tetragonal neodymium hydride oxide (201) surface (P4/nmm), H₃O₃ termination above HO, from the bulk band edges
functional: r2SCAN
remark: 4f levels left out
electron affinity: 2.94 eV

triclinic BiZn₂VO₆ (P1̄), H interstitial defect (Hᵢ)
functional: r2SCAN with HSE06 band edges
unpaired electrons (charge +1): 0.00
unpaired electrons (charge 0): 1
unpaired electrons (charge -1): 0.00

LiBa2ReN4 (P21/m), (001) surface, ending in Ba over LiN
functional: r2SCAN
outer atoms move out from slab middle (Ba): -0.24 Å

tetragonal Sr₂ScO₃F (101) surface (P4/nmm), O (out of ScO) termination above Sc (out of ScO) and OF
functional: r2SCAN
outer atoms move out from slab middle (O): 0.06 Å